1. a-InGaZnO (In:Ga:Zn = 2:1:3), O atom (bonded to 1 In, 1 Ga and 2 Zn; 3.64 Å from the defect) at an O vacancy holding one H (charge -1; as H on metal; the missing O was bonded to 1 In and 3 Zn; nearest metals Zn at 2.0 Å, Zn at 2.2 Å, In at 2.2 Å, Zn at 2.4 Å and Zn at 3.2 Å): r2SCAN meta-GGA (remark: not checked against measurements; a learned potential made the glass; it may ionize in a larger cell; metals trap two of the electrons, and in HSE06 such forms are almost never as stable as charge +1; without the cell's charged background, about 0.2 eV higher per unit of positive charge; with the core hole its sign may differ) O 1s XPS binding energy shift (initial-state approximation) referenced to the mean of all O sites in the defect-free film 0.13 eV, initial-state O 1s core-level binding energy shift relative to the same atom in the defect-free structure 0.02 eV
2. low-density amorphous structure of InGaZnO4 at 4.75 grams per cubic centimetre, O atom (neighbours Zn at 1.89 Å (which has 3 O), Zn at 1.96 Å (4 O), Zn at 2.00 Å (4 O), Zn at 2.04 Å (4 O); 2.74 Å from the defect) at an O vacancy (charge +2; the missing O was bonded to 1 In and 3 Zn; nearest metals Zn at 2.0 Å, Zn at 2.5 Å, In at 2.5 Å, Zn at 2.9 Å and Zn at 3.2 Å), broadening of 1 eV, energy axis shifted so the ZnO peak matches experiment: r2SCAN with half a core hole (remark: not checked against measurements; a learned potential made the glass) O K-edge XANES peak height (absolute cross section, peak 1 of 3) 0.92 Mb, maximum cross-section σ_max of O K-edge absorption peak 2 of 3 1.11 Mb, O K-edge NEXAFS cross section at the 3rd of 3 maxima 0.48 Mb
3. 5 Ti(CH3)Cl3 (g) + 21 SiH3Cl (g) → Ti5Si3 (s) + 18 SiH2Cl2 (g) + 11 H2 (g) + 5 CH4 (g): ωB97M(2) with measured sublimation enthalpies and rev-vdW-DF2's formation energy of the solid (remark: the same calculation in ωB97M-V missed its lab check) enthalpy change of the reaction at 298 K -7.37 eV
4. α-Ga2O3 (R-3c), Sr on Ga's site: r2SCAN with HSE06 band edges + a polaron self-interaction correction (remark: this method missed its lab check on levels) zero-phonon line for electron capture in charge state 0 3.10 eV, structural relaxation energy after a defect of charge 0 captures an electron 1.28 eV, mean energy of the phonons coupled to electron capture by a center of charge 0 70 meV, lower bound on the electron–phonon coupling strength (Huang–Rhys S) for electron capture at defect charge 0 18.4, classical NMP barrier (e⁻ capture, initial charge state 0) 0.64 eV, free-to-bound emission linewidth at 300 K (electron capture in charge state 0) 0.75 eV